Simulation summary

* Co2Fe3Se13 (No. 11): r2SCAN mass density 6.52 g/cc, energy above the convex hull of competing phases 25 meV/atom, E_coh 3.38 eV atom⁻¹